Zr$_{4}$TaN$_{4}$(0 0 1) surface in I4/m, tetragonal, 6.9 Å slab
functional: HISS
remark: doubtful: it includes the strain energy of another functional's geometry
surface energy: 1.80 J/m²